Q: What does HSE06+D3(BJ) give for C$_{2}$N$_{2}$O$_{6}$S$_{2}$ in C2/c (under 6 GPa pressure)?
A: The calculated smallest direct gap is 5.287 eV.

Q: What does PBEsol give for Cs2CoSeSF in Cm (remark: doubtful: it relaxed to a cell whose proportions differ from the given one's by over 8%)?
A: The calculated smallest direct gap is 0.844 eV.

Task: estimate the DD-RSH-CAM result for K$_{2}$NaTa$_{3}$O$_{9}$ in P$\bar{3}$m1 (under biaxial strain of -2.4% in the (0001) plane).
Answer: calculated smallest direct gap 4.630 eV

Q: What does HSE06+D3(BJ) give for C$_{6}$H$_{6}$O$_{7}$ in P2$_{1}$2$_{1}$2$_{1}$ (under 1.5 GPa pressure)?
A: The calculated smallest direct gap is 6.226 eV and the hole mass (harmonic mean over directions) is 7.320 m_e.

Task: estimate the revTPSS result for GeAsSe in Pnna (+3% uniaxial strain along [100]).
Answer: calculated smallest direct gap 1.655 eV

Task: estimate the GW (G0W0@HSE06) result for ordered AlP$_{0.5}$As$_{0.5}$ in Pmn2$_{1}$ (-1.2% [010] uniaxial strain).
Answer: calculated smallest direct gap 2.437 eV

Q: What does HSE06+D3 give for Sn$_{3}$PtS$_{2}$Se$_{6}$ in P2/m?
A: The calculated smallest direct gap is 1.265 eV.

Q: What does r2SCAN+D3(BJ)+SOC give for CClN in R3m?
A: The calculated smallest direct gap is 6.357 eV.

Task: estimate the r2SCAN0+SOC result for La$_{2}$Mo$_{4}$O$_{15}$ in P2$_{1}$/c (under biaxial strain of -0.5% in the (001) plane).
Answer: calculated smallest direct gap 5.710 eV

Q: What does rVV10 give for Sb2Se2Te in R-3m (+2% uniaxial strain along [11-20], other dimensions held) (remark: doubtful: the gap is so narrow that the bands may be crossed or inverted)?
A: The calculated smallest direct gap is 0.123 eV.

Task: estimate the HSE06 result for La$_{2}$C$_{2}$N$_{4}$O in C2/c.
Answer: calculated smallest direct gap 4.792 eV

Q: What does PBE0 give for Al$_{7}$P$_{6}$Sb in Cm?
A: The calculated smallest direct gap is 1.842 eV.